{"compound": "MoI adsorbed on Mo(110) precovered with 6.2 O per nm²", "system": "1.12 nm² cell", "method": "rev-vdW-DF2", "shortest molybdenum-molybdenum bond from adsorbate to surface [Å]": 2.37, "shortest I-Mo distance (adsorbate I, surface Mo) [Å]": 2.96, "intra-adsorbate Mo–I bond length [Å]": 2.93}